First-principles data

| crystal | symmetry | measured | method | formation energy [eV/atom] |
|---|---|---|---|---|
| D019 Fe3Ga | - | - | r2SCAN | -0.09 |
| monoclinic Na2P | C2/m | - | r2SCAN | -0.43 |
| trigonal SrCd2P2 | P-3m1 | - | r2SCAN | -0.75 |
| triclinic CdGe2O5 | P-1 | - | r²SCAN+rVV10 | -1.77 |
| rhombohedral Hf3MnFe8 | R3m | - | r2SCAN | -0.21 |
| hexagonal Sc2CSb | P6_3/mmc | - | r²SCAN+rVV10 | -0.89 |
| triclinic C18H5BO2NSClF10 | P-1 | - | HSE06+D3 | -0.58 |
| orthorhombic MnFeGaO4 | Imma | - | HSE06 | -1.91 |
| wurtsalt ZnZrN2 | P3m1 | - | r²SCAN+rVV10 | -1.18 |
| cubic Mg2FeH6 | Fm-3m | formation enthalpy -247.2 kJ/mol, or -0.2847 eV/atom | r2SCAN | -0.32 |
| orthorhombic Ba3MoN4 | Pbca | - | r2SCAN | -1.08 |
| triclinic CsCa(N3)3·H2O | P-1 | - | r2SCAN | -0.38 |
| trigonal Fe3Al2Ge | P-3m1 | - | r2SCAN | -0.06 |
| Ruddlesden-Popper Sr3Mn2O7 | - | - | r2SCAN | -2.71 |
| orthorhombic Cs3CoBr5 | Pnma | - | r²SCAN+U+rVV10 | -1.64 |
| orthorhombic Th2BeB10 | Pbam | - | r2SCAN | -0.59 |
| triclinic Li2(NH3)8Te2 | P-1 | - | r²SCAN+rVV10 | -0.45 |
| tetragonal CoZn3 | I4/mmm | - | r2SCAN | -0.03 |
| trigonal ZrGe2O6 | P-31m | - | r2SCAN | -2.44 |
| emplectite (BiCuS2) | - | formation enthalpy -138.2 kJ/mol (298 K, EMF) | r²SCAN+rVV10 | -0.37 |
| ZnF2 | Pbcn | ZnF2 (P42/mnm): formation enthalpy -764.4 kJ/mol (298 K, fluorine bomb calorimetry) | r2SCAN | -2.59 |
| tetragonal CuScSe2 | I-42d | - | r²SCAN+rVV10 | -1.11 |
| rhombohedral La2Co17 | R-3m | - | r2SCAN | 0.01 |
| rhombohedral Li4Pt3Si | R32 | - | r2SCAN | -0.75 |